Ge2AsTe4 in C2/m / r2SCAN+rVV10 / elongation of the equilibrium morphology 1.06 / flatness of the Wulff construction 1.26 / percentage of total facet area from the dominant form in the equilibrium morphology 24 % / mean specific surface energy of the Wulff polyhedron 0.30 J m⁻² / energy of formation for a particle 5 nanometres in size 0.107 eV per atom / sphericity of the equilibrium crystal shape 0.92
Sc₂SbTe in P6₃/mmc, No. 194 / r2SCAN+rVV10 / elongation of the equilibrium morphology 1.2 / flatness of the Wulff construction 1 / percentage of total facet area from the dominant form in the equilibrium morphology 44 % / mean specific surface energy of the Wulff polyhedron 0.96 J m⁻² / energy of formation for a particle 5 nanometres in size -1.094 eV per atom / sphericity of the equilibrium crystal shape 0.95
InLiSiO₄ in Pnma, No. 62 / r2SCAN meta-GGA / elongation of the equilibrium morphology 1.19 / flatness of the Wulff construction 1.14 / percentage of total facet area from the dominant form in the equilibrium morphology 31 % / mean specific surface energy of the Wulff polyhedron 1.199 J m⁻² / energy of formation for a particle 5 nanometres in size -2.390 eV per atom / sphericity of the equilibrium crystal shape 0.92
PbS₃ in P2₁/m, No. 11 / r2SCAN+rVV10 / elongation of the equilibrium morphology 1.76 / flatness of the Wulff construction 1.34 / percentage of total facet area from the dominant form in the equilibrium morphology 36 % / mean specific surface energy of the Wulff polyhedron 0.26 J m⁻² / energy of formation for a particle 5 nanometres in size -0.192 eV per atom / sphericity of the equilibrium crystal shape 0.85
Ba2Sr6Ni in Fm-3m / r2SCAN meta-GGA / elongation of the equilibrium morphology 1 / flatness of the Wulff construction 1 / mean specific surface energy of the Wulff polyhedron 0.325 J m⁻² / energy of formation for a particle 5 nanometres in size 0.143 eV per atom / sphericity of the equilibrium crystal shape 0.93
pentatitanium trisilicide in P6₃/mcm, No. 193 / r2SCAN meta-GGA / elongation of the equilibrium morphology 1 / flatness of the Wulff construction 1.154 / percentage of total facet area from the dominant form in the equilibrium morphology 33 % / mean specific surface energy of the Wulff polyhedron 2.27 J m⁻² / energy of formation for a particle 5 nanometres in size -0.533 eV per atom / sphericity of the equilibrium crystal shape 0.97
Y₄SbS₂ in Cmcm, No. 63 / r2SCAN meta-GGA / elongation of the equilibrium morphology 1.04 / flatness of the Wulff construction 1.06 / percentage of total facet area from the dominant form in the equilibrium morphology 52 % / mean specific surface energy of the Wulff polyhedron 0.881 J m⁻² / energy of formation for a particle 5 nanometres in size -1.527 eV per atom / sphericity of the equilibrium crystal shape 0.89
tetragonal strontium molybdate(VI) / r2SCAN meta-GGA / elongation of the equilibrium morphology 1 / flatness of the Wulff construction 1.18 / percentage of total facet area from the dominant form in the equilibrium morphology 48 % / mean specific surface energy of the Wulff polyhedron 0.60 J m⁻² / energy of formation for a particle 5 nanometres in size -2.701 eV per atom / sphericity of the equilibrium crystal shape 0.93